Calculations on substitutional aluminum on the carbon site (Al_C) in 4H-SiC in No. 186 (4H, C(h) site, charge state +1, 2 unpaired electrons, free-carrier scattering neglected, defect concentration 1×10²⁰ cm⁻³, directionally averaged) with PBEsol (partly with r2SCAN force constants) + T-matrix and Boltzmann transport (remark: the same calculation in r2SCAN missed its lab check on dopants that give free carriers; leaves out scattering by the defect's spin or reorientation; from a small supercell, whose images affect the defect strongly; sensitive to a small gap between the defect's levels) yield a lattice thermal conductivity at 300 K (with only the defect's mass change) of 370 W/(m K).